DFT results

Compound, Symmetry, Case, Theory, Electron affinity [eV]
Ga3PAs2, Imm2, "(010) surface plane, 12.0 Å film", r²SCAN, 3.97
PbSnSe2, R-3m, "(11-20) surface plane, 4.3 Å film", PBEsol, 3.47